First-principles data

When CO on 1 ML Cl-capped Ge(111) (one Cl atop each top Ge) (molecularly adsorbed at 0.80 per nm²) is calculated with r²SCAN+rVV10 (remark: not checked against measurements), the adsorption energy (negative if bound) is -0.09 eV.
When atomic Br coadsorbed with a pre-existing C adlayer (8.6 atoms nm⁻²) on Al-terminated Al3Ta(110) (1.4 nm² of surface per periodic cell) is calculated with optB88-vdW//rev-vdW-DF2 (remark: the same calculation in rev-vdW-DF2 missed its lab check on clean surfaces; the surface itself rearranges; the layer rearranges into a lower form than its reference; the layer has a lower arrangement that the search missed; may include a further rebuilding of the surface), the adsorption energy (negative if bound) is -3.94 eV.
When HCN adsorbed on the Rh (100) facet is calculated with optB88-vdW//rev-vdW-DF2 (remark: the same calculation in rev-vdW-DF2 missed its lab check), the adsorption energy (negative if bound) is -2.07 eV and the formation energy (against CH4(g), NH3(g) and H2(g)) is 1.02 eV.
We ran r²SCAN+rVV10//rev-vdW-DF2 on Ni(tmeda)Cl2 adsorbed on Al/Ni-terminated NiAl(110) precovered with 5.5 C2H5 per nm² (1.64 nm² cell, tmeda: tetramethylethylenediamine) (remark: the same calculation in rev-vdW-DF2 missed its lab check on clean surfaces; the layer has a lower arrangement that the search missed; the search may have missed a lower arrangement of the layer; may be bound too weakly, as this method favours another spin) and found that its adsorption energy (negative if bound) is -0.74 eV and its change in adsorption energy from the clean surface (positive if weaker) is 0.71 eV.
We ran ωB97M-V//r²SCAN+rVV10 on SiMe4 adsorbed on chlorinated rutile TiO2(110), with 2.6 terminal Cl and 2.6 bridging Cl per nm² (coverage 0.87 per nm², intact) (remark: not checked against measurements; depends on the slab's thickness; at best metastable, as a reacted form is lower in r2SCAN+rVV10) and found that its adsorption energy (negative if bound) is -0.71 eV.
When SiH2I2* on CoSi2(111) (Si-terminated) with 9.0 Cl per nm² pre-adsorbed (1.12 nm² of surface per periodic cell) is calculated with rev-vdW-DF2 (remark: this method missed its lab check on clean surfaces; the surface itself rearranges; may include a further rebuilding of the surface), the adsorption energy (negative if bound) is -0.38 eV and the change in adsorption energy from the clean surface (positive if weaker) is 0.15 eV.
We ran optB88-vdW//rev-vdW-DF2 on SiH2I2* on NiSi2(111) (Si-terminated) with 15.6 Ni per nm² pre-adsorbed (1.15 nm² of surface per periodic cell) (remark: the same calculation in rev-vdW-DF2 missed its lab check on clean surfaces; an adsorbed state may be short-lived; it may split as it lands) and found that its adsorption energy (negative if bound) is -2.40 eV.
We ran RPBE//rev-vdW-DF2 on TaBr5 adsorbed on Si-terminated TaSi2(10-12) precovered with 7.9 Cl per nm² (1.53 nm² cell) (remark: the same calculation in rev-vdW-DF2 missed its lab check on clean surfaces; the surface itself rearranges; the layer rearranges into a lower form than its reference; may include a further rebuilding of the surface) and found that its adsorption energy (negative if bound) is 0.40 eV.
We ran r²SCAN+rVV10 on H2 adsorbed on bare Cu(100) (coverage 0.99 per nm², intact) (remark: this method missed its lab check) and found that its adsorption energy (negative if bound) is -0.08 eV.
We ran rev-vdW-DF2 on SiH2(NEt2)2 adsorbed on W(110), with half a layer of O in threefold hollows (2×1) (molecularly adsorbed at 0.59 per nm²) (remark: not checked against measurements; at best metastable, as a reacted form is lower in r2SCAN+rVV10) and found that its adsorption energy (negative if bound) is -1.48 eV.
We ran r²SCAN+rVV10 on BF3 on hydroxylated wurtzite-phase ZnO(0001) carrying 5.6 μ-OH groups per nm² (molecularly adsorbed at 0.92 per nm²) (remark: not checked against measurements; the slab has an unscreened polarization field; a bond of the surface opens) and found that its adsorption energy (negative if bound) is -2.43 eV.
We ran RPBE//rev-vdW-DF2 on SiHCl3 adsorbed on Ru/Si-terminated CsCl-type RuSi(110) precovered with 6.2 CO per nm² (0.97 nm² of surface per periodic cell) (remark: the same calculation in rev-vdW-DF2 missed its lab check on clean surfaces) and found that its adsorption energy (negative if bound) is 0.49 eV.
We ran RPBE//rev-vdW-DF2 on SiH4* on Ru(0001) bearing 3.1 pre-adsorbed N,N′-dimethylacetamidinate (Me-amd) ligands per nm² (1.59 nm² cell, Me-amd: N,N'-dimethylacetamidinate) (remark: the same calculation in rev-vdW-DF2 missed its lab check on clean surfaces; an adsorbed state may be short-lived; it may split as it lands) and found that its adsorption energy (negative if bound) is -0.29 eV.
We ran RPBE-D3//r²SCAN+rVV10 on EtNH2 adsorbed on bare monoclinic ZrO2(-111) (molecularly adsorbed at 0.75 per nm²) and found that its adsorption energy (negative if bound) is -1.41 eV.
We ran r²SCAN+rVV10//rev-vdW-DF2 on AlH(CH3)2 adsorbed on aluminum-terminated RuAl(100) with a precoverage of 2.5 ethylcyclopentadienyl per nm² (1.61 nm² of surface per periodic cell) (remark: the same calculation in rev-vdW-DF2 missed its lab check on clean surfaces; the layer rearranges into a higher form than its reference, and a lower one may exist; the search may have missed a lower arrangement of the layer) and found that its adsorption energy (negative if bound) is -1.55 eV.
We ran HSE06-D3//r²SCAN+rVV10 on PH3 adsorbed on bare β-Si3N4(10-10) (coverage 0.76 per nm², intact) (remark: not checked against measurements) and found that its adsorption energy (negative if bound) is -1.44 eV.
We ran rev-vdW-DF2 on NiCp2 adsorbed on bare Mo(110) (molecularly adsorbed at 0.89 per nm²) (remark: the same calculation in r2SCAN+rVV10 missed its lab check; partly dissociated, with a bond stretched by over 18%; at best metastable, as a reacted form is lower in r2SCAN+rVV10) and found that its adsorption energy (negative if bound) is -5.18 eV.
We ran RPBE-D3//r²SCAN+rVV10 on CHF3 on an initially clean (110) surface of GaAs (molecularly adsorbed at 0.74 per nm²) (remark: the same calculation in r2SCAN+rVV10 missed its lab check) and found that its adsorption energy (negative if bound) is -0.15 eV.
When RuCp2 adsorbed on bare NiSi(010), in the setting Pnma, whose b is the shortest axis (molecularly adsorbed at 0.89 per nm²) is calculated with vdW-DF2 (remark: not checked against measurements; partly dissociated, with a bond stretched by over 18%; the thin slab distorts; the surface is metastable, as it has a lower form), the adsorption energy (negative if bound) is -1.07 eV.
We ran r²SCAN+rVV10 on PH3 on Si-H-terminated α-cristobalite SiO2(101) (4.9 Si-H per nm²) (molecularly adsorbed at 0.61 per nm²) (remark: not checked against measurements) and found that its adsorption energy (negative if bound) is -0.18 eV.
When Ru(acac)3 adsorbed on amorphous HfO2 with 6.7 OH per nm² (molecularly adsorbed at 0.42 per nm²) is calculated with RPBE-D3//r²SCAN+rVV10 (remark: not checked against measurements; partly dissociated, with a bond stretched by over 18%; one small patch, and a learned potential made the glass), the adsorption energy (negative if bound) is -1.34 eV.
When AlI3(ads) on (Al,Sc)-terminated Al3Sc(111) with Cl preadsorbed at 8.6 nm⁻² (1.16 nm² of surface per periodic cell) is calculated with r²SCAN+rVV10//rev-vdW-DF2 (remark: the same calculation in rev-vdW-DF2 missed its lab check on clean surfaces), the adsorption energy (negative if bound) is -0.83 eV.
When Ir(C2H4)2(acac) adsorbed on Ir(111) precovered with 5.6 CO per nm² (1.61 nm² cell, acac: acetylacetonate) is calculated with RPBE//rev-vdW-DF2 (remark: the same calculation in rev-vdW-DF2 missed its lab check on clean surfaces), the adsorption energy (negative if bound) is 2.30 eV.
When MoBr3 adsorbed on Si-terminated hexagonal MoSi2(10-11) is calculated with r²SCAN+rVV10//rev-vdW-DF2 (remark: the same calculation in rev-vdW-DF2 missed its lab check; the surface itself rearranges; some starts fell apart, so it may be short-lived), the adsorption energy (negative if bound) is -3.96 eV and the formation energy (against Mo(s), HBr(g) and H2(g)) is -3.52 eV.